- SrPbO2 in Pmc21: r2SCAN+rVV10 (remark: doubtful: the cell and its end members may not have kept one structure) energy of mixing from PbO and SrO in the Pbcm structure 21.10 meV/atom